DFT results

Compound; Space group; Theory; Bulk modulus K [GPa]
KPdP; P21/c; r2SCAN; 31